First-principles data

- HfPtO4 (C2/m): vdW-DF-cx (remark: doubtful) electron band mass 3.73 m0
- cubic RhCo$_7$ (Fm$\bar{3}$m), +4.5% (001) biaxial strain: WC magnetic moment per atom 1.58 μ_B/atom
- cubic LaTi$_7$O$_{12}$ (Im$\bar{3}$): PBEsol electronic DOS in a window of about ±0.4 eV centered on the Fermi energy 0.797 states/eV per atom, spin polarization near the Fermi level 51.06 %, largest on-site spin moment 1.045 μ_B
- YCuP2Se6 (P-31c): r²SCAN+D3(BJ) volume per atom 24.4 Å^3/atom